Formula & Case & Method & Remark & Energy to press the molecule through the layer, relative to the gas [eV] \\
\hline
Sc(acac)3 adsorbed on Al/Sc-terminated Al3Sc(111) precovered with 2.5 CH3CH(CH2)CH3 per nm² & 2.03 nm² cell, acac: acetylacetonate & optB88-vdW//rev-vdW-DF2 & a rough estimate, and no saddle & -0.02 \\
adsorbed MoCl5 on Si-terminated Mo3Si(110) carrying 7.4 pre-adsorbed Cl per nm² & supercell area of 1.35 nm² & optB88-vdW//rev-vdW-DF2 & a rough estimate, and no saddle; the path's top lies elsewhere & 1.48 \\